Calculated properties

Compound; Case; Method; Remark; Shortest C-Ir bond length between adsorbate and surface [Å]
COS adsorbate on the clean (111) surface of iridium; coverage 0.98 per nm², intact; rev-vdW-DF2; at best metastable, as a reacted form is lower in r2SCAN+rVV10; 2.00